Within r2SCAN+rVV10, Ba2Mg4PbSb3 [P-4m2] (remark: doubtful: it includes the strain energy of another functional's geometry) is found to have an excess enthalpy over a mechanical mixture of P4/nmm BaMg2Pb2 and P4/nmm BaMg2Sb2 of 11.04 meV per atom.